Simulation summary

crystal; system; theory; Voronoi spin population of the atom [electrons]; atomic s spin population ρs (PAW sphere) [electrons]; p-orbital spin population in the atom's PAW sphere [electrons]; atomic d spin population ρd (PAW sphere) [electrons]
silicon; Cr in an interstitial position, charge +1, spin 5/2, about Td symmetry, nucleus: Si with 4 Si at 2.33 to 2.42 Å and 1 Cr at 2.47 Å, 2.47 Å from the atom with the most spin, mean of 4 alike; HSE06; 0.091; -0.004; 0.017; 0.009